DFT results

ZrSi3C4 (R3m) was studied in RPA@r2SCAN, where its formation energy per atom equals -0.13 eV atom⁻¹.